Crystal, Symmetry, Method, Remark, "Energy of mixing ΔE_mix (reference states: LiNbRhIn and NaNbRhIn, both in space group F-43m) [meV/atom]"
NaLi2Nb3Rh3In3, Imm2, LDA, doubtful: it includes the strain energy of another functional's geometry, 4.962